- H<sub>5</sub>O<sub>2</sub>F (C2): r2SCAN cell volume per atom 8.6 A^3/atom
- AuPbSb (P6<sub>3</sub>mc): r²SCAN+rVV10 cell volume per atom 26.9 A^3/atom
- Cu3HoBr6 (No. 146): r2SCAN cell volume per atom 28.4 A^3/atom
- Zr<sub>5</sub>Bi<sub>3</sub>P (P6<sub>3</sub>/mcm): r2SCAN cell volume per atom 22.2 A^3/atom
- TiSe3 (Pmmn): r2SCAN cell volume per atom 22.9 A^3/atom
- Sr<sub>4</sub>N<sub>2</sub>HBr (R-3m): HSE06 cell volume per atom 22.1 A^3/atom
- PtCdIn (P4/nmm): PBE cell volume per atom 22.6 A^3/atom
- Zr<sub>2</sub>AsN (P6<sub>3</sub>/mmc): r2SCAN cell volume per atom 15.8 A^3/atom